Calculated properties

Tb2Mo3Si4 (P21/c) by r²SCAN => Si–Si nearest-neighbor distance 2.52 angstrom, minimum Mo–Si interatomic distance 2.53 angstrom, minimum Tb–Si interatomic distance 2.81 angstrom
BaCu4Sb2 (R-3m) by r²SCAN => perceptual lightness L* 73, CIELAB a* 0.00, b* 0.00, CIELAB chroma 0.00